Computed values

Calculations on L12 TiZn₃ with PET-OMAD-S (machine-learned potential) yield a Poisson's ratio from the Hill-averaged bulk and shear moduli of 0.275.
Calculations on Nb₃W₅ (C2) with SevenNet-l3i5 (machine-learned potential) yield a bulk modulus B0 of 253 GPa.
With PET-OMAD-S (machine-learned potential), we obtain for YPd₂Al (P6₃/mmc) a cell volume per atom of 18 Å³ per atom.
With DFT (PBEsol), we obtain for MgCdHg₂Se₄ (I-42m) (-0.8% uniaxial strain along [100]) (remark: without LO-TO splitting) an ω_max(Γ) of 271 cm-1.
Calculations on Mg₂SeTe (P3m1) with B1WC yield a calculated bandgap energy of 2.6 eV.
With optB88-vdW, we obtain for VIr₂Rh (P4/mmm) an electronic DOS in a window of about ±0.2 eV centered on the Fermi energy of 0.572 states/eV per atom, an average band velocity magnitude at EF of 4.818 10⁵ m/s, an arithmetic mean of the Voigt and Reuss shear moduli of 194.3 GPa, an aggregate Young's modulus Y (VRH) of 479.5 GPa, an elastic stiffness c11 of 501.6 GPa and an elastic stiffness c12 of 193.9 GPa.
Calculations on Rb₄I₃BrF₄ (Amm2) (+0.5% uniaxial strain along [001]) with MACE-MPA-0+D3(BJ) (machine-learned potential) yield a cell volume per atom of 29 Å³ per atom.
Calculations on Ga₂AlBN₄ (P-42m) with PBEsol+D3 yield an elastic stiffness c13 of 182.7 GPa, an elastic stiffness c33 of 344.6 GPa, an elastic stiffness c44 of 182.3 GPa, a Poisson's ratio from the Hill-averaged bulk and shear moduli of 0.260, a calculated Vickers hardness (empirical relation) of 20.62 GPa and a longitudinal acoustic velocity (polycrystalline average) of 9.195 km s⁻¹.
With hybrid DFT (HSE06), we obtain for BaScSiF (P4/nmm) (-1.5% biaxial strain in the (100) plane) (remark: without LO-TO splitting) an ω_max(Γ) of 325 cm-1.
Calculations on Na3As (Pm-3m) with PBEsol+D3(BJ) yield a hole effective mass mh* harmonically averaged over directions of 1.269 m₀.
Calculations on Zr₅C₂N₃ (P-6m2) (on the lattice of Nb5C2N3) with hybrid DFT (HSE06) yield a calculated bandgap energy of 0.0 eV.
With DD-r2SCANH, we obtain for Cd₂Be₂S₃Se (R3m) a calculated bandgap energy of 3.2 eV.